r²SCAN predicts that interstitial C at the asymmetric 52.2° grain boundary (3 -4 0)/(2 -11 10) (Σ75) in bcc Mo (site ranked 57 of 140 from the most stable by a learned potential, 0.67 solute atoms per nm²) has a shortest C-Mo distance of 1.99 Å, a Bader charge of the C solute of -1.53 e and a Voronoi volume of the C solute of 9.9 Å³.